Computed values

parallel bilayer of HfS2 on H-MoTe2 midway between AbA BcA and AbA CaB stacking, sites lettered from the bottom, anions in capitals, strained to a common lattice; rev-vdW-DF2 (remark: not checked against measurements; rough, as the gap is nearly or fully closed; sensitive to the choice of valence shells); ΔE relative to AbA BcA stacking: 29.77 meV per unit cell; vertical separation between the closest atomic planes of neighboring layers: 3.321 Å
a parallel bilayer of PtS2 on H-MoTe2 in AbA AbC stacking, sites lettered from the bottom, anions in capitals, strained to a common lattice; rev-vdW-DF2 (remark: not checked against measurements; sensitive to the choice of valence shells); ΔE relative to AbA BcA stacking: 114.90 meV per unit cell; vertical separation between the closest atomic planes of neighboring layers: 3.881 Å
parallel bilayer of CdI2-type ZnCl2 on H-MoTe2 in AbA AbC stacking, sites lettered from the bottom, anions in capitals, strained to a common lattice; rev-vdW-DF2 (remark: not checked against measurements; sensitive to the choice of valence shells); ΔE relative to AbA BcA stacking: 53.92 meV per unit cell; vertical separation between the closest atomic planes of neighboring layers: 3.887 Å
a bilayer of PtSSe (S-Pt-Se from the bottom) on H-MoTe2 in AbA CaB stacking, sites lettered from the bottom, anions in capitals, strained to a common lattice; rev-vdW-DF2 (remark: not checked against measurements; sensitive to the choice of valence shells); ΔE relative to AbA BcA stacking: 23.95 meV per unit cell; vertical separation between the closest atomic planes of neighboring layers: 3.080 Å
parallel bilayer of ZrS2 on H-MoTe2 with its upper layer shifted 7/12 of the cell's long diagonal from AbA AbC stacking, sites lettered from the bottom, anions in capitals, strained to a common lattice, AbA BcA is at 1/3; r2SCAN+rVV10 (remark: not checked against measurements; rough, as the gap is nearly or fully closed); ΔE relative to AbA BcA stacking: 31.40 meV per unit cell; vertical separation between the closest atomic planes of neighboring layers: 3.408 Å; dipole potential step (upper vacuum relative to lower vacuum): -262.2 mV
a parallel bilayer of SnS2 on H-MoTe2 in AbA CaB stacking, sites lettered from the bottom, anions in capitals, strained to a common lattice; HSE06-D3(BJ) on r2SCAN+rVV10 geometries (remark: not checked against measurements; sensitive to the layer spacing, which this method didn't relax); ΔE relative to AbA BcA stacking: 36.88 meV per unit cell